{"formula": "trigonal Pt2TiS2Se4", "sg": "P-3m1, no. 164", "case": "neutral sulfur monovacancy, 36-atom cell, from the pure elements", "xc": "r2SCAN", "remark": "doubtful: it includes the strain energy of another functional's geometry", "ΔE_f [eV]": 2.39}
{"formula": "tetragonal Ni2PdS4", "sg": "I41/amd, no. 141", "case": "cobalt-on-nickel substitution, 1 in 8", "xc": "PBEsol", "DOS near E_F (about ±0.4 eV) [states/eV per atom]": 0.507}
{"formula": "tetragonal Sn2AgGeAs4", "sg": "I-42m, no. 121", "case": "neutral silver monovacancy, 32-atom cell", "xc": "r2SCAN+rVV10", "DOS near E_F (about ±0.4 eV) [states/eV per atom]": 0.316}
{"formula": "orthorhombic InGd3O6", "sg": "Cmc21, no. 36", "case": "neutral gadolinium interstitial, 40-atom cell, from the pure elements", "xc": "HSE06", "remark": "doubtful: it includes the strain energy of another functional's geometry", "ΔE_f [eV]": 3.62}